DFT results

pristine Mo(110), C atom (bonded to 3 H and Si; one of 2 alike) of intact adsorbed SiMe2(NMe2)2, coverage = 0.89/nm2 by PBEsol ΔSCF on r²SCAN+rVV10 geometries (remark: its lab check passed, but had no case like this; at best metastable, as a reacted form is lower; the hole is probably overscreened in this small cell) → core-level C 1s binding energy (from the Fermi level, calibrated to one measured line) 284.67 eV
anatase TiO2 with 1 Zn for Ti and 1 O vacancy in 12 formula units, lowest arrangement found, stress-free, space group Cm, the ideal anatase cell's axes a ≤ b, single domain at 0 K and fixed strain by r²SCAN+rVV10 with PBEsol's Born charges and ε∞ (remark: this method missed its lab check) → mean static permittivity 37.2, static permittivity along a 42.6, static permittivity along b 44.4, static permittivity along c 24.5
an extra Mo atom in amorphous Ti42Si8N50, relaxed from the largest voids, mean over sites by RPBE on r²SCAN geometries (remark: not checked against measurements; a learned potential made the glass) → solution energy (against bulk Mo) 0.93 eV
bare Al(111) surface, recoil ejection of Al from the surface, kick 25° from the outward normal at a random open azimuth to the Al atom, which has 9 Al-Al bonds to the surface and is outermost, 0.83 nm² cell at 0 K by r2SCAN meta-GGA (remark: this method missed its lab check on differences between elements' cohesive energies) → frozen-atom removal energy (to take neutral Al far away with every atom frozen) 4.20 eV
corundum (Al2O3), complex formed by a substitutional Ge impurity at the Al site and a vacant O site, charge 0, spin 1/2, about C1 symmetry, nucleus: O with 3 Al at 1.81 to 1.92 Å, 2.31 Å from the atom with the most spin by PBEsol on HSE06 geometries → isotropic ¹⁷O hyperfine coupling a -25.4 MHz, axial ¹⁷O hyperfine coupling b (A∥ = a + 2b) -5.84 MHz, quadrupole coupling eQVzz/h of ¹⁷O 2.47 MHz, net spin on the atom (in its Voronoi cell) 0.039 electrons
amorphous In-Ga-Zn-O (In:Ga:Zn = 2:3:1), Ga atom (bonded to 4 O; 3.31 Å from the defect) at interstitial H (charge -1; as H on metal; nearest metals Ga at 1.6 Å, In at 2.2 Å, Ga at 3.0 Å, Zn at 3.0 Å and Ga at 3.3 Å) by HSE06 on r²SCAN geometries (remark: such values missed their lab check; a learned potential made the glass; usually not the lowest form at this charge; includes a lasting rearrangement of the glass) → quadrupole coupling C_Q of ⁷¹Ga 13.8 MHz
the gas-phase dissociative electron attachment e⁻ + TaCl4(OSiH3) → TaCl3(OSiH3)⁻ + Cl by ωB97M-V//ωB97X-D3(BJ) (remark: not checked against measurements; far from the other functionals; spin-contaminated) → thermochemical threshold energy at 0 K 1.99 eV
[Ge(H2SiO4)(OH)4]²⁻ in aqueous solution, trigonal bipyramidal, singlet, ligand bound by 1 O, protonated at O ×2; ligand, in any protonation state: silicate by B3LYP-D4/C-PCM with 12 explicit outer waters → mean bond length from Ge to the ligand's O 1.891 Å, mean bond length from Ge to hydroxide 1.841 Å, number of hydrogen bonds donated to the outer waters 5, number of hydrogen bonds accepted from the outer waters 9
HfO2:(La,Ta) in the polar Pca2₁ phase, on 6.25% and 6.25% of cation sites respectively, fully relaxed, single Hf28La2Ta2O64 SQS by r²SCAN+rVV10 (remark: not checked against measurements) → mean optical permittivity 4.79
monoclinic O2Zr (P21/c), substitutional Mg impurity at the Zr site, charge -1, spin 1/2, about C1 symmetry, nucleus: O with 2 Zr at 1.99 to 2.02 Å and 1 Mg at 2.14 Å, 2.76 Å from the atom with the most spin by HSE06 hybrid DFT (remark: this charge is never the stable one) → principal ¹⁷O hyperfine value (smallest in size) 0.50 MHz, principal ¹⁷O hyperfine value (middle in size) 0.59 MHz, principal ¹⁷O hyperfine value (largest in size) -11.6 MHz, core-polarization part of the isotropic ¹⁷O hyperfine coupling 3.16 MHz
Ni11Zr9 (I4/m), DFT-r2SCAN optimised crystal structure by HSE06 + Boltzmann transport with a constant mean free path (remark: the same calculation in r2SCAN missed its lab check) → apparent carrier density from the size of the mean Hall coefficient at 295 K 0.799 ×10²² cm⁻³, Hall mobility at 295 K per nm of mean free path 2.73 cm²/(V s)
Si-terminated Mo3Si(110) surface with one Si atom at 3.2 Å depth replaced by In by RPBE on rescaled rev-vdW-DF2 geometries (remark: the same calculation in rev-vdW-DF2 missed its lab check on pure metals) → substitution energy (In taken from gaseous InH3 minus 3/2 H2, Si returned to solid Si) 0.47 eV
CH3N(CH2)CH2CH2N(CH3)CH3 on Al/Ni-terminated NiAl(110) by RPBE//rev-vdW-DF2 (remark: the same calculation in rev-vdW-DF2 missed its lab check) → formation energy (against CH4(g), NH3(g) and H2(g)) 8.11 eV
amorphous InGaZnO4 cooled from the melt at 270 K/ps, O atom (bonded to 2 In, 1 Ga and 1 Zn; to 1 In, 1 Ga and 1 Zn without the defect; 2.95 Å from the defect) at an O vacancy holding one H (charge +1; as H on metal; the missing O was bonded to 1 In and 2 Ga; nearest metals Ga at 1.8 Å, Ga at 2.0 Å, In at 2.5 Å, In at 3.2 Å and Zn at 3.2 Å) by LAK on r²SCAN geometries (remark: such values missed their lab check; a learned potential made the glass; includes a lasting rearrangement of the glass) → quadrupole coupling C_Q of ¹⁷O 3.38 MHz
free-standing HfO2 slab (parent phase: polar orthorhombic Pca21, orientation: (001), cation layers: 6), polar axis c, 1×2 cell, with 2 × (OH⁻ added on the positive face and H⁺ added on the negative face), doped with 1 N for O and 1 F for O per 52 Å² cell, dopants in the middle layers by r²SCAN on r²SCAN+rVV10 geometries (remark: not checked against measurements; sensitive to the arrangement of H; its sign can depend on which middle layer the dopants took) → change on doping in the vacuum-level step (polarization's positive face minus polarization's negative face) -0.28 eV
HfO2/SiO2 on Si(110), Si atom (bonded to 1 H at 1.50 Å and 3 Si at 2.37 to 2.38 Å; 5.0 Å from the defect's centre; 0.6 Å into the Si from the Si/SiO2 interface at the channel's lower face) at interstitial H (charge +1; 1.5 Å into the amorphous SiO2 from the SiO2/HfO2 interface nearest the channel's lower face) in a stack by r²SCAN ΔSCF on HSE06 geometries (remark: atoms' shifts narrowly missed their lab check; one small model of the interface; the frozen core made Si's shifts 12% too large in test molecules) → core-level Si 2p binding-energy shift (relative to the mean line inside the Si without the defect) 0.34 eV
first transition state in the aqueous cleavage of the Si-O bond of Si(OSiH3)(OH)2-OSiH3 (a cluster model of SiO2) by HO2⁻ (keeping its O-O bond), 3 further explicit waters, etchant at 1 mol/L, associative path; at this point: Si-O forms by B3LYP-D4/C-PCM → Si-O distance (bond to the leaving group) 1.650 Å, magnitude of the imaginary frequency 123 cm-1, Si-O distance (forming bond) 2.381 Å, angle between the forming bond and the bond to the leaving group 80 degrees
NTi (Fm-3m), S bound to the Ti vacancy by r²SCAN+rVV10 on rescaled r²SCAN geometries (remark: not checked against measurements; the small cell strains the interstitial, raising its energy) → log10 of the vacancies per host atom needed to trap half of the S (100 °C) -31.6, log10 of the vacancies per host atom needed to trap half of the S (400 °C) -17.9, log10 of the vacancies per host atom needed to trap half of the S (800 °C) -11.5
Cu-for-Pt substitution in a freestanding 1T-phase PtSe2 monolayer by rev-vdW-DF2 (remark: such values missed their lab check) → transition level above valence band (+1/0) -0.08 eV, transition level below conduction band (+1/0) 1.38 eV, transition level relative to the vacuum level (+1/0) -5.94 eV, transition level above valence band (0/-1) 0.94 eV, transition level below conduction band (0/-1) 0.36 eV, transition level relative to the vacuum level (0/-1) -4.92 eV
gaseous hydrogen iodide (HI), I atom (bonded to H), isolated-molecule calculation by r²SCAN+rVV10 → bond length I-H 1.61 Å
clean Cu2O(111), Cl atom (bonded to Cu of the surface) of the adsorbed product of the step HfCl4 → HfCl3* + Cl*, coverage = 0.81/nm2 by r²SCAN ΔSCF on r²SCAN+rVV10 geometries (remark: not checked against measurements; another termination may be more stable; the surface is metastable, as it has a lower form; the product may have lower forms; less sure, as electrons probably drifted into a level that the hole pulls down) → core-level Cl 2p3/2 binding-energy shift (relative to Cl bonded to Hf in gaseous HfCl4) -3.69 eV, final-state (screening) part of the Cl 2p3/2 shift (relative to Cl bonded to Hf in gaseous HfCl4) -1.99 eV
amorphous In-Ga-Zn-O (In:Ga:Zn = 1:3:2), O atom (bonded to 1 In, 1 Ga and 1 Zn; 3.87 Å from the defect) at interstitial H (charge -1; as a hydroxyl; nearest metals Ga at 2.3 Å, Zn at 2.6 Å, Ga at 2.7 Å, Zn at 2.9 Å and Zn at 3.3 Å) by LAK on r²SCAN geometries (remark: such values missed their lab check; a learned potential made the glass; metals trap two of the electrons, and in HSE06 such forms are almost never as stable as charge +1) → quadrupole coupling C_Q of ¹⁷O 4.91 MHz
SiO2(101) (α-cristobalite, single SiOH: 4.9 nm⁻²), C atom (in C7H5O2Ru; bonded to O and Ru; one of 2 alike) of the adsorbed product of the step O-H* + RuCpEt(CO)2 → O-Ru(C5H5)(CO)2* + C2H6, coverage = 0.61/nm2 by r²SCAN+rVV10 (remark: the product may have lower forms) → bond length C-O 1.14 Å, bond length C-Ru 1.87 Å, height above the adsorbate-free surface's top heavy atom 1.2 Å
the gas-phase dissociative ionization e⁻ + GeH2Br2 → GeH2Br⁺ + Br + 2 e⁻ by PBE0-D3(BJ)//ωB97X-D3(BJ) (remark: not checked against measurements) → thermochemical threshold energy at 0 K 11.31 eV